{"formula": "CaPtN", "sg": "P4_2/mmc", "xc": "PBEsol", "remark": "doubtful: two programs disagree under PBEsol", "Drude plasma frequency for light polarized along c [eV]": 1.024, "(ρλ)_c [10⁻¹⁶ Ω m²]": 228.5}
{"formula": "AgMgCuS2", "sg": "Pccm", "case": "under 1.5 GPa pressure", "xc": "HSE06", "computed direct band gap [eV]": 3.371}